When MnCoSi (No. 107) is calculated with WC, the net magnetic moment μ is 0.74 μB/atom.